Calculated properties

crystal  space group  method  energy offset between the first and second valence bands [eV]
rhombohedral Tl3Sr2BiO8  R3m  r2SCAN  0.45
triclinic Li6Sn2O7  P-1  r2SCAN  0.01
Ho2LuN3  P-3m1  r2SCAN  0.00
Ca3(BO3)2  Pnnm  r2SCAN  0.00
LiGa(SeO3)2  I-42d  r2SCAN  0.00
LiAlBr4  I-4  r2SCAN+rVV10  0.08
rhombohedral BaB2S4  R-3c  r2SCAN+rVV10  0.00
Ba2Y2Zn8O13  Cm  r2SCAN  0.08
BaCaMo2O8  I-4m2  r2SCAN  0.00
orthorhombic SrCaZnP2  Cmc2_1  r2SCAN  0.31
trigonal Cs2Sc2Sb2O7  P-3m1  r2SCAN  0.10
rhombohedral Na3NiRh3S8  R-3m  r2SCAN  0.02
monoclinic C12H13FO4  P2_1  r2SCAN+rVV10  0.00
monoclinic RbVOCl4  C2  r2SCAN+rVV10  0.20
cubic Ag2O  Pn-3m  r2SCAN  0.00
rhombohedral ordered Hg0.5Cd0.5S  R-3m  r2SCAN+rVV10  0.54